tetragonal TiPt5Ga [P4/mmm, no. 123] was studied in PBEsol with spin–orbit coupling, where its superconducting Tc (mu* = 0.10) equals 0.00 K and its superconducting Tc (mu* = 0.16) equals 0.00 K. Within PBEsol with spin–orbit coupling, tetragonal Mg2AgAu4Zn [P4/mmm, no. 123] is found to have a superconducting Tc (mu* = 0.10) of 0.18 K and a superconducting Tc (mu* = 0.16) of 0.00 K. Within DFT (r2SCAN), cubic Ca3Ni4Si4 [I-43m, no. 217] is found to have a superconducting Tc (mu* = 0.10) of 0.56 K and a superconducting Tc (mu* = 0.16) of 0.00 K. D022 TaPd3 was studied in PBEsol with spin–orbit coupling, where its superconducting Tc (mu* = 0.10) equals 0.00 K and its superconducting Tc (mu* = 0.16) equals 0.00 K.